DFT results

formula	system	method	remark	result
clean TiN(100) vs. amorphous Si3N4 (4.3 NH2/nm², 4.3 NH/nm²)	initial uptake of tricarbonyl(1,3-cyclohexadiene)ruthenium after the inhibitor acetylacetone (enol) (100 Pa; a layer with a one-molecule gap in each cell wherever it stays), under 10 Pa of precursor	transition-state theory on r2SCAN+rVV10 (no better than guessing on published processes)	this method missed its lab check on sticking probabilities; first steps on ideal surfaces, not a film's selectivity; one patch of a glass that a learned potential made; the slab has a lower form; this approach missed its lab check on selectivity; uptake on TiN(100) may be too low	log10 of the uptake rate on TiN(100) over that on Si3N4 (150 °C) -6.9; log10 of the uptake rate on TiN(100) over that on Si3N4 (250 °C) -5.8; log10 of the uptake rate on TiN(100) over that on Si3N4 (350 °C) -5.1
the reaction SiH4* + Cl* → SiH3* + HCl* on Si-terminated TaSi2(10-12)	-	r2SCAN+rVV10//rev-vdW-DF2	the same calculation in rev-vdW-DF2 missed its lab check; only an estimate, as no saddle converged	activation barrier from the separately adsorbed reactants 1.84 eV
InGaZnO4 (amorphous)	O atom (bonded to 1 In, 1 Ga and 1 Zn; 3.42 Å from the defect) at an O vacancy (charge +2; the missing O was bonded to 2 In and 2 Zn; nearest metals Zn at 2.1 Å, In at 2.3 Å, In at 2.4 Å, Zn at 2.6 Å and Ga at 3.2 Å)	r²SCAN	such values missed their lab check; a learned potential made the glass	quadrupole coupling C_Q of ¹⁷O 5.05 MHz; field-gradient asymmetry η 0.52
Fe3C-type Pt3Si	relaxed using the r2SCAN functional, c the shortest axis and b the longest	HSE	-	ballistic conductance per area (across the (001) plane) 0.240 ×10¹⁵ S/m²; ballistic conductance per area (across the (100) plane) 0.223 ×10¹⁵ S/m²; ballistic conductance per area (across the (010) plane) 0.281 ×10¹⁵ S/m²; ballistic conductance per area (across the (110) plane) 0.245 ×10¹⁵ S/m²; ballistic conductance per area (across the (101) plane) 0.235 ×10¹⁵ S/m²; ballistic conductance per area (across the (011) plane) 0.254 ×10¹⁵ S/m²